{"compound": "cubic Y3InN (yttrium indium nitride)", "space_group": "#221", "system": "Si_i", "method": "r²SCAN", "relaxation volume of one Si interstitial [Å³]": 24.4, "M_tot(host cell + one Si atom) − M_tot(host cell) [μB]": 0.00}
{"compound": "ilmenite potassium metaantimonate", "method": "r2SCAN for the defects, against the other code's G0W0 band edges", "p-type pinning energy E_pin(p) − E_VBM(G₀W₀) [eV]": 2.05, "E_CBM(G0W0) − EF at the n-type doping limit [eV]": 0.03}
{"compound": "ScFeIr", "space_group": "Imma", "method": "r²SCAN", "mean atomic volume [Å3/atom]": 15.7}
{"compound": "tetragonal KMnAs (potassium manganese arsenide)", "space_group": "#129", "system": "(001) slab", "method": "r2SCAN+rVV10", "ionization potential [eV]": 1.63}
{"compound": "columbite calcium metaniobate", "method": "HSE06", "total magnetic moment per atom [μB/atom]": 0.00}
{"compound": "tetragonal Zr3TiO8 (zirconium titanium oxide)", "space_group": "#121", "method": "derived from HSE06, and from the study of self-trapping (r2SCAN, with the carrier's self-interaction removed), with any spin-orbit correction", "computed bandgap with any SOC correction, minus the depth of the hole polaron level [eV]": 3.65}
{"compound": "hexagonal Zr5Sn3Si (zirconium tin silicide)", "space_group": "#193", "method": "r²SCAN", "mean atomic volume [Å3/atom]": 21.3}
{"compound": "cubic NaGdPd6O8 (sodium gadolinium palladium oxide)", "space_group": "#200", "method": "r²SCAN", "mean atomic volume [Å3/atom]": 12.0}